crystal; space group; theory; magnetic moment [μB per atom]
VFe₃Ni₄; No. 139; r²SCAN+rVV10; 1.05